First-principles data

| Crystal | Theory | Result |
|---|---|---|
| Ir(111) with adsorbed SiF4 | rev-vdW-DF2 | r(F–Si) within the adsorbate 1.57 Å |
| SiF4 adsorbed on CoSi2(110) exposing both Co and Si atoms | rev-vdW-DF2 | r(F–Si) within the adsorbate 1.57 Å |
| adsorbed SiClF3 on the Si-terminated (011) facet of IrSi (axes chosen so that b < a < c) | rev-vdW-DF2 | r(F–Si) within the adsorbate 1.58 Å; r(Si–Cl) within the adsorbate 2.02 Å |
| SiCl3F adsorbate on the silicon-terminated (112) face of tetragonal-phase WSi2 | rev-vdW-DF2 | r(F–Si) within the adsorbate 1.59 Å; r(Si–Cl) within the adsorbate 2.03 Å |
| SiClF3(ads) on TiSi2(021) (C49 structure, Si termination, a < c < b) | rev-vdW-DF2 | r(F–Si) within the adsorbate 1.58 Å; r(Si–Cl) within the adsorbate 2.02 Å |
| SiF2I2* on the Si-terminated hexagonal MoSi2(10-11) surface | rev-vdW-DF2 | r(F–Si) within the adsorbate 1.59 Å; longest intra-adsorbate Si-I bond length 2.43 Å |